Computed values

- Ag2 Au2 Ca1 [I4/mmm]: HSEsol+SOC calculated electronic band gap 0.00 eV
- Be1 Cd4 Mg1 Se2 Te4 [C2], +2% uniaxial strain along [010]: HSE06 calculated electronic band gap 1.71 eV
- Ag2 Na2 Se1 Te1 [P-6m2]: PBEsol calculated electronic band gap 0.00 eV
- Ca2Pd4SiGeP2 [Amm2]: vdW-DF-cx calculated electronic band gap 0.00 eV
- Ca1 Mg1 Te2 [R-3m], -3.6% biaxial strain in the (0001) plane, other dimensions held: PBEsol calculated electronic band gap 1.30 eV
- Hf1 N2 Zn1 [P3m1], at 20 GPa: AM05 calculated electronic band gap 2.22 eV
- Ca1 Ni2 Zr2 [I4/mmm]: rev-vdW-DF2 calculated electronic band gap 0.00 eV
- Ag2 Ge1 La1 Si1 [I4mm]: HSE06 calculated electronic band gap 0.00 eV
- Cl4 Cs2 F2 Ge1 [I4/mmm], at 3 GPa: HISS calculated electronic band gap 4.85 eV
- C1 N2 Nb2 Ta1 [Amm2]: LAK calculated electronic band gap 0.00 eV
- TlCuS [P4/nmm]: HSE06 calculated electronic band gap 0.65 eV
- IO₂F (iodyl fluoride) [Cc], +3% biaxial strain in the (010) plane: rVV10 calculated electronic band gap 2.47 eV
- Sn3Ge3N8 [R-3m]: TASK calculated electronic band gap 1.85 eV
- orthorhombic mercury oxide, +2% biaxial strain in the (001) plane: GW (G0W0 from r²SCAN) calculated electronic band gap 2.67 eV; vs observed: unstrained HgO (montroydite, Pnma): band gap = 1.9 eV
- C3 Ta2 Ti1 [C2/m]: HSE12 calculated electronic band gap 0.00 eV
- Br1 Pb1 Te1 Tl1 [R3m], on the lattice of TlPbTeCl: r2SCAN calculated electronic band gap 1.12 eV
- Li2 Pb2 S3 [C2/m]: r²SCAN+rVV10 calculated electronic band gap 0.93 eV
- CdZnHg2STe3 [Amm2], -2.4% biaxial strain in the (001) plane, other dimensions held: HSE06 calculated electronic band gap 0.75 eV
- Ca1 Te2 [I4/mcm]: r²SCAN-L calculated electronic band gap 0.32 eV
- AgGaS₂ (AGS) [C2/m]: HSE06 calculated electronic band gap 1.78 eV; vs observed: AgGaS2 (I-42d): band gap = 2.73 eV
- Hg1 Te5 Zn4 [R3m], on the lattice of Cd4HgTe5: HSE06 calculated electronic band gap 0.72 eV
- α-beryllia, +1.8% shear strain between [0001] and [1-100]: r2SCAN calculated electronic band gap 8.48 eV; vs observed: unstrained BeO (P63mc): band gap = 10.59 eV (ground-state structure, not zinc-blende)
- Al4 Ga1 In1 P2 Sb4 [Cm]: HISS+SOC calculated electronic band gap 1.53 eV
- Al2 Sr1 Te4 [P4/nbm]: PBEsol calculated electronic band gap 1.32 eV